Calculated properties

We ran DFT (PBEsol) on the band of the bend of OH bonded to Si (mixed with the Si-O stretch of OH bonded to Si; the lower in wavenumber of 2 such; 3 modes per cell) at the reacting site after the step O-H* + HfCl4 → O-HfCl3* + HCl on amorphous SiO2 with 4.1 OH/nm² (A_cell = 1.5 nm²) (remark: not checked against measurements; one small patch, and a learned potential made the glass; the product may have lower forms) and found that its absolute IR intensity A per cell (E-field perpendicular to the surface) is 29 km/mol.
When the band of the symmetric C-H stretch of CH3 bonded to N (2 modes per cell) at the reacting site after the step SiMe2(NMe2)2 → SiMe2(NMe2)* + NMe2* on bare α-Al2O3(0001) (1.4 nm² cell) is calculated with r2SCAN+rVV10 (remark: not checked against measurements; other bonds also changed, which the equation doesn't show; the product may have lower forms), the absolute IR intensity A per cell (E-field perpendicular to the surface) is 22 km/mol.
We ran DFT (PBEsol) on the band of the bend of CH bonded to two C and Hf (mixed with the C-C stretch of CH bonded to two C and Hf; the 3rd highest in wavenumber of 6 such; one mode per cell) at the reacting site after the step HfCp(NMe2)3 → Hf(C5H5)(NMe2)2* + NMe2* on p(2×2) asymmetric-dimer phase of bare Si(100) (A_cell = 1.2 nm²) (remark: not checked against measurements; the product may have lower forms; rough, from few k-points) and found that its total in-plane IR intensity per cell (both components added) is 30 km/mol.
We ran DFT (PBEsol) on the band of the C-C stretch of CH3 bonded to C (mixed with the N-C stretch of CH3 bonded to N; the higher in wavenumber of 2 such; 2 modes per cell) at the reacting site before the step N-Hf(NH2)(NEtMe)2* + NH3 → N-Hf(NH2)2(NEtMe)* + HNEtMe (earlier: Hf(NEtMe)4 binds at N-H and loses NEtMe as HNEtMe, then NH3 replaces the grafted group's NEtMe with NH2, releasing HNEtMe) on β-Si3N4(0001) surface terminated with 6.0 NH2 and 6.0 NH per nm² (A_cell = 1.5 nm²) (remark: not checked against measurements; rough, from few k-points) and found that its total in-plane IR intensity per cell (both components added) is 37 km/mol.
When the band of the O-H stretch of weakly hydrogen-bonded OH bonded to two Zn (one mode per cell) at the reacting site after the step O-H* + MoO2Cl2 → O-MoO2Cl* + HCl on amorphous InGaZnO4 with 6.9 OH/nm² (A_cell = 1.2 nm²) is calculated with r2SCAN+rVV10 (remark: not checked against measurements; one small patch, and a learned potential made the glass; the product may have lower forms), the absolute IR intensity A per cell (E-field perpendicular to the surface) is 48 km/mol.
When the band of the bend of OH bonded to two Hf (the 4th highest in wavenumber of 5 such; 2 modes per cell) at the reacting site after the step O-H* + (O)2HfCl2* → (O)3HfCl* + HCl (earlier: HfCl4 binds at O-H and loses Cl as HCl, then the grafted group loses Cl as HCl to another O-H; one surface proton had also moved) on hydroxylated monoclinic HfO2(001) slab carrying 7.6 bridging OH groups per square nanometer (A_cell = 1.1 nm²) is calculated with rev-vdW-DF2 (remark: not checked against measurements; the product may have lower forms), the absolute IR intensity A per cell (E-field perpendicular to the surface) is 29 km/mol.
When the band of the Mo-F stretch of F bonded to Mo and Ru (mixed with the skeletal bend at Mo bonded to five F and three Ru; skeletal bend at Ru bonded to F and 9 Ru; the lower in wavenumber of 2 such; one mode per cell) at the reacting site after the step MoF6 → MoF5* + F* on bare Ru(0001) (1.0 nm² cell) is calculated with r2SCAN+rVV10 (remark: not checked against measurements; the product may have lower forms), the absolute IR intensity A per cell (E-field perpendicular to the surface) is 1.3 km/mol.